Calculated properties

B3PW91 run on orthorhombic diantimony triselenide in Pnma, uniaxially strained by +2% along [001], zero transverse strain finished: computed bandgap energy = 2.0 eV; vs measured: unstrained Sb2Se3 (orthorhombic, Pnma): band gap 1.2 eV
HSE06+D3(BJ) run on rhombohedral As2SSe2 in R-3m, (0001) in-plane biaxial strain of -0.75% finished: computed bandgap energy = 0.8 eV; vs measured: unstrained As2SSe2 (amorphous): optical gap 1.94 eV